Compound  Symmetry  Case  Method  Remark  Result
reaction HF + GeH2F(SiH3) → GeH2F2 + SiH4 in aqueous solution  -  solutes in molecular (undissociated) form, 1 M in pure water, implicit solvation only  PBE0-D3(BJ)/SMD//B3LYP-D4  checked against only a few measurements; the continuum hydrates HF too weakly  Gibbs energy of reaction at 25 °C -44.1 kJ/mol
the reaction CH2CH* → CH2C* + H* on Al-terminated NiAl(100)  -  -  harmonic transition-state theory on optB88-vdW//rev-vdW-DF2  the same calculation in rev-vdW-DF2 missed its lab check on barriers  log10 of the forward rate constant in s⁻¹ (200 °C) -1.2; log10 of the forward rate constant in s⁻¹ (300 °C) 1.4; log10 of the forward rate constant in s⁻¹ (400 °C) 3.2; log10 of the backward rate constant in s⁻¹ (300 °C, per site at unit coverages) 2.2
rupture of the Si–O linkage of Si(OH)2F-OH by H3PO4 acting together with H3O⁺ in water  -  reactants plus 3 explicit H2O, preformed etchant complex conc. 1 M, associative mechanism  ωB97M-V/SMD//B3LYP-D4  this method missed its lab check  Gibbs energy barrier at 25 °C (largest rise from the reactants or any minimum reached first) 48.0 kJ/mol; log10 of the Eyring rate per bond in s⁻¹ (25 °C, 1 mol/L of preassociated etchant) 4.4
a free-standing (210) film of 4 cation layers cut from brookite (Pbca) TiO2  -  indexed on a 9.2 × 5.4 × 5.1 Å cell, with 7 H2O taken up on each face per 73 Å² cell  PBEsol on r²SCAN+rVV10 geometries  not checked against measurements; some molecules are loosely bound and turn easily; sensitive to the arrangement of H  magnitude of the difference between its faces' vacuum levels 0.02 eV
fluorine-modified reconstructed m-HfO2(001), with O replaced by 2 F (8.5 per 100 Å²)  -  recoil ejection of F from the surface, F atom 2.54 Å below the topmost atom, with 3 F-Hf bonds to the surface, recoil along the outward surface normal, 1.06 nm² cell, 0 K  r²SCAN molecular dynamics  not checked against measurements; it passes close to another atom; from the kinematics of one elastic head-on hit from behind, so not a sputtering threshold  minimum He ion energy to give the threshold recoil 29.3 eV; minimum Ne ion energy to give the threshold recoil 16.8 eV; minimum Ar ion energy to give the threshold recoil 19.3 eV; minimum Kr ion energy to give the threshold recoil 27.9 eV; minimum Xe ion energy to give the threshold recoil 38.1 eV; minimum electron energy to give the threshold recoil 129 keV
MoOCl4* → MoOCl3* + Cl* on Mo(321) precovered with 7.2 CO/nm²  -  supercell area of 1.11 nm²  rev-vdW-DF2  this method missed its lab check on clean surfaces' barriers; the layer rearranges into a higher form than its reference, and a lower one may exist; it may split as it lands  activation barrier from the adsorbed reactant 0.34 eV
Sc  P63/mmc, hexagonal  (11-20) cleavage, cleaved between atomic layers spaced 1.67 Å apart  RPBE on rescaled r²SCAN geometries  not checked against measurements  relaxed work of separation (both faces together, in the 1×1 cell) 2.33 J/m²; rigid work of separation (both faces together, unrelaxed) 2.41 J/m²; peak traction (in rigid separation, estimated at r2SCAN's peak opening) 10.6 GPa
HfZrO4  Pc, monoclinic  complex of Hf-site Ti and Hf-site Al, polar orthorhombic phase, Hf and Zr in alternate (001) planes, charge -2, spin 1/2, about C1 symmetry, nucleus: Zr with 7 O at 2.05 to 2.24 Å, 3.39 Å from the atom with the most spin  DD-PBE0 on HSE06 geometries  -  net spin on the atom (in its Voronoi cell) 0.003 electrons
ferroelectric o-phase (Pca21) Hf0.5Zr0.5O2 (001) layer between two grounded Ta-terminated TaN (111) contacts  -  8 cation planes thick, ordered alloy, rock-salt TaN strained to fit the film, abrupt single-domain model, polarization counted from cubic fluorite, with 1/2 H added for each outermost cation at its top interface  PBEsol with a finer k-mesh on r²SCAN+rVV10 geometries  not checked against measurements; an electrode reconstructed  energy difference between the polarities (polarized up minus down) -0.19 J/m²
tetragonal (P42/nmc) phase of ZrO2 with cation-site Sc on 6.25% of cation sites and anion-site Cl on 3.12% of anion sites  -  σ = 0, single SQS configuration, Zr30Sc2O62Cl2  r²SCAN  not checked against measurements; the tetragonal cell is distorted, and is tetragonal only on average  mean optical permittivity 5.01
rutile GeO2  P42/mnm, tetragonal  complex of a vacant O site and Ge-site Ga, charge 0, spin 1/2, about Cs symmetry, nucleus: O with 2 Ge at 1.86 to 1.88 Å and 1 Ga at 1.89 Å, 1.86 Å from the atom with the most spin  HSE  this charge is never the stable one  net p spin on the atom (in its PAW sphere) 0.054 electrons
w-AlN  -  complex of Al-site Li and Al-site Ga, charge -1, spin 1/2, about Cs symmetry, nucleus: Al with 4 N at 1.87 to 1.91 Å, 1.88 Å from the atom with the most spin, mean of 2 alike  DD-PBE0 on HSE06 geometries  -  quadrupole coupling eQVzz/h of ²⁷Al 5.43 MHz; net spin on the atom (in its Voronoi cell) -0.002 electrons
wurtzite GaN  P63mc, hexagonal  Ga-site Pt, defect charge -1, spin moment 2 μ_B, concentration 1·10²⁰ cm⁻³, neglecting scattering by free electrons and holes  r²SCAN + T-matrix and Boltzmann transport  this method missed its lab check on dopants that give free carriers; leaves out scattering by the defect's spin or reorientation  mean phonon-defect scattering rate from the mass change alone (1 THz) 0.17 ns⁻¹; mean phonon-defect scattering rate from the mass change alone (1.5 THz) 1.1 ns⁻¹; mean phonon-defect scattering rate from the mass change alone (2 THz) 5.0 ns⁻¹; mean phonon-defect scattering rate from the mass change alone (3 THz) 100 ns⁻¹; mean phonon-defect scattering rate from the mass change alone (4 THz) 75 ns⁻¹; mean phonon-defect scattering rate from the mass change alone (6 THz) 33 ns⁻¹
AlInS3 quintuple layer of α-In2Se3 type (S-In-S-Al-S from the top)  -  relaxation started from the polar configuration with the tetrahedral metal site below the octahedral one  GGA-PBEsol  not checked against measurements; another form is lower than the polar one  lattice constant 3.731 Å; thickness between its outer atomic planes 6.05 Å; height of the middle anion above the metals' mean 0.253 Å; out-of-plane 2D polarization (positive upward) -15.86 pC/m; electrostatic potential step (vacuum above minus below) -1.791 V
vapor-phase conversion of Co(CH2CHCH2)(CO)3 and TiCl4 into CoCl(CO)3 and Ti(CH2CHCH2)Cl3 by exchange of ligands  -  -  PBE0-D3(BJ)//ωB97X-D3(BJ)  not checked against measurements  transition-state enthalpy at 298 K (relative to the separated reactants, triplet path, step 2 of 2) 50.9 kJ/mol
CHCCCH(ads) on RuAl(110) with Al/Ru termination  -  -  detailed balance with unit sticking on r²SCAN+rVV10//rev-vdW-DF2  the same calculation in rev-vdW-DF2 missed its lab check on binding energies; the slab's lower magnetic state isn't used  log10 of the desorption rate constant in s⁻¹ (200 °C) -30.3; log10 of the desorption rate constant in s⁻¹ (300 °C) -21.8; log10 of the desorption rate constant in s⁻¹ (400 °C) -15.8
amorphous InZnO_x (In/Zn = 5/1)  -  O atom (bonded to 4 In; 3.23 Å from the defect) at two interstitial H from a split H2 (charge 0; as one H on metal and a hydroxyl; the metals nearest to either H are In at 1.8 Å, Zn at 2.3 Å, In at 2.6 Å, In at 2.8 Å and In at 3.2 Å)  r²SCAN  such values missed their lab check; a learned potential made the glass  quadrupole coupling C_Q of ¹⁷O 3.35 MHz; field-gradient asymmetry η 0.64
SiO2 on (110) silicon  -  Si atom (bonded to 1 O at 1.72 Å, 1 H at 1.73 Å and 3 Si at 2.32 to 2.36 Å; bonded to the added H; 1.2 Å into the Si from the interface) at interstitial H (charge -1; 2.6 Å into the Si from the interface) in a stack  r²SCAN ΔSCF on HSE06 geometries  atoms' shifts narrowly missed their lab check; one small model of the interface; the frozen core made Si's shifts 12% too large in test molecules  core-level Si 2p binding-energy shift (relative to the same atom without the defect) -1.04 eV
OH-terminated α-cristobalite SiO2(101) with 4.9 single Si-OH groups per nm²  -  band of the Si-O stretch of OH bonded to Si (mixed with the bend of OH bonded to Si; motion of the slab's own bonds; the lower in wavenumber of 2 such; 2 modes per cell) at the reacting site before the step O-SiMe3* + SiH2Cl2 → O-SiH2Cl* + SiMe3Cl (earlier: SiMe3(NMe2) binds at O-H and loses NMe2 as HNMe2), 1.6 nm² surface cell  rev-vdW-DF2  such values missed their lab check in r2SCAN+rVV10  harmonic wavenumber (intensity-weighted mean) 876 cm-1
the gas-phase dissociation Y(NH2)(NMe2)2⁻ → Y(NMe2)2 + NH2⁻  -  -  ωB97M-V//ωB97X-D3(BJ)  not checked against measurements  dissociation energy at 0 K 3.79 eV
tantalum at the Σ3 (111)[1-10] symmetric tilt grain boundary in fcc iridium  -  Γ = 1/0.77 atoms/nm²  r²SCAN  this method missed its lab check  segregation energy from a substitutional site in bulk Ir (negative if bound) (most stable site) -0.11 eV
(0001) face of 4H-SiC with one hydrogen atom bonded to every surface silicon atom  -  etch step (*C)3Si• + SF4(g) → (*C)3SiF + SF3(g) (the dangling bond taking F from SF4), cell area 0.98 nm²  rev-vdW-DF2//r²SCAN+rVV10  not checked against measurements; on the hexagonally stacked one of this polytype's two terraces  adsorption energy before reaction (negative if bound) -0.35 eV; reaction energy (from the separated reactants to the adsorbed products, before desorption) -2.69 eV
bare GaAs(110)  -  C atom (bonded to 3 H and N; one of 8 alike) of intact adsorbed Zr(NMe2)4, coverage 0.74 per nm²  HSE06 ΔSCF on r²SCAN+rVV10 geometries  its lab check passed, but had no case like this  core-level C 1s binding energy (from the vacuum level of the adsorbate-free surface, calibrated to one measured line) 291.06 eV
amorphous In-Ga oxide (In:Ga = 1:5)  -  hydroxyl's O at interstitial H (charge -1; with two electrons trapped on metals)  LAK ΔSCF on r²SCAN geometries  a learned potential made the glass; without the cell's charged background, about 0.2 eV higher per unit of positive charge; some sites may ionize in a larger cell; some sites aren't minima in HSE06; most sites include a lasting rearrangement of the glass; most sites are probably less stable than at charge +1  core-level O 1s binding-energy shift (relative to its element's mean in the defect-free film, mean over 33 sites) 0.94 eV; core-level O 1s binding-energy shift (relative to its element's mean in the defect-free film, lowest of 33 sites) 0.23 eV; core-level O 1s binding-energy shift (relative to its element's mean in the defect-free film, highest of 33 sites) 2.08 eV; core-level O 1s binding-energy shift (relative to its element's mean in the defect-free film, mean over the 11 sites where it's bonded to 2 Ga) 1.08 eV; core-level O 1s binding-energy shift (relative to its element's mean in the defect-free film, mean over the 4 sites where it's bonded to 3 Ga) 1.28 eV; core-level O 1s binding-energy shift (relative to its element's mean in the defect-free film, mean over the 12 sites where it's bonded to 1 In and 1 Ga) 0.72 eV